Calculated properties

| Crystal | Space group | System | Functional | Volume [Å³ per atom] |
|---|---|---|---|---|
| RuScN | Pmma, orthorhombic | spin polarization neglected | r2SCAN | 13 |
| Zr₃HfTh₂Se₆S₆ | Pm, monoclinic | - | r2SCAN+rVV10 | 26 |
| PtO₇N₂ | P4₂/m, tetragonal | spin polarization neglected | r2SCAN+rVV10 | 14 |
| RaRhCuH6 | Pmmn | - | r2SCAN | 12 |
| Fe₃CrAs₃ | Cmcm, orthorhombic | - | r2SCAN+rVV10 | 15 |
| VSc₂C₂ | P3̄m1, trigonal | spin polarization neglected | r2SCAN | 13 |
| Li₇PS₂ | R3̄, rhombohedral | - | r2SCAN | 22 |
| W₃MgCN₄ | R3m, rhombohedral | - | r2SCAN | 10 |
| NbP₂Se₇ | Pmc2₁, orthorhombic | - | r2SCAN+rVV10 | 26 |
| Ca₂NF | R3̄m, rhombohedral | - | r2SCAN | 15 |
| Ti₇Fe₁₆O₃₂ | P4̄, tetragonal | - | r2SCAN+U | 11 |
| Mg₃NTe₂ | I4/mmm, tetragonal | - | r2SCAN+rVV10 | 22 |
| HfSi2N4 | Pnma | - | r2SCAN+rVV10 | 12 |
| NiHfGe | Pnma, orthorhombic | - | r2SCAN | 15 |
| GaFe₃O₆ | R3, rhombohedral | - | HSE06 | 10 |
| Ag₂LiF₆ | Pc, monoclinic | - | r2SCAN | 13 |
| VHfCuO₅ | P2₁/c, monoclinic | - | r2SCAN | 11 |
| Co2Ti3N3 | I4/mmm | - | r2SCAN | 10 |
| Mo₂HfO₅ | P1̄, triclinic | - | r2SCAN | 13 |
| AlIn₅O₄ | P4/nmm, tetragonal | - | r2SCAN | 18 |
| ScSmS₃ | Cmcm, orthorhombic | - | r2SCAN+rVV10 | 21 |
| RuNbInS₅ | P1, triclinic | - | r2SCAN+rVV10 | 21 |
| MnRuO4 | I41md | - | r2SCAN+U | 10 |
| VTi₂LiN₄ | I4̄m2, tetragonal | - | r2SCAN | 9 |